DFT results

1. Ac2PH2I (P-3m1): r²SCAN formation energy -1.34 eV atom⁻¹